DFT results

## CdMg₄Te₅ (R3m)
r²SCAN with spin-orbit coupling results
r2SCAN VBM valley splitting: 0.000 meV

## Al₂Ga₂IrRe (F222)
r²SCAN with spin-orbit coupling results
r2SCAN VBM valley splitting: 0.000 meV

## O₈V₂W (C2)
r²SCAN with spin-orbit coupling results
r2SCAN VBM valley splitting: 0.000 meV

## Cs₂K₄P₃Tl (P1)
r²SCAN with spin-orbit coupling results
r2SCAN VBM valley splitting: 10 meV